CdPu2O8 (C2/m) | r2SCAN | hole effective mass along c 2.6 mₑ | effective hole mass parallel to b 3.6 mₑ | hole effective mass along a* 9.7 mₑ